Calculations on GaY6Se3S2 [C2/m] with r2SCAN yield an elastic shear modulus of 49.9 GPa, an elastic modulus (E) of 124 GPa, a Poisson's coefficient ν of 0.24, a density of 5.33 g/cm3, a bulk modulus (K) of 79.6 GPa and a universal anisotropic index of 0.95.
With r2SCAN+rVV10, we obtain for orthophosphoric acid [P21/c] an elastic shear modulus of 14.4 GPa, an elastic modulus (E) of 34.9 GPa, a Poisson's coefficient ν of 0.21, a density of 2.15 g/cm3, a bulk modulus (K) of 18.6 GPa and a universal anisotropic index of 1.2. Experiment gives it a density of 2 g/cm³ (monoclinic, single crystal, 298 K, X-ray lattice constants).
With r2SCAN, we obtain for AuZrSb2 [Amm2] an ε2 at 3 eV excluding the intraband (Drude) term of 14 and an ε2 at 5 eV excluding the intraband (Drude) term of 9.2.
Calculations on In2Y13 [P-1] with r2SCAN yield a theoretical band gap of 0.00 eV.